First-principles data

[r2SCAN + Landauer transport] Al solute at the bcc Mo Σ13 (431)[-111] STGB, substituting for Mo, 3.95 solute atoms per nm² (remark: this method missed its lab check on pure metals' clean boundaries; may not be converged): specific resistance added to the clean boundary's = 0.278 fΩ m², specific resistance = 1.09 fΩ m², mean electron reflection probability = 56.3 %, Landauer conductance per area = 0.5170 ×10¹⁵ S/m²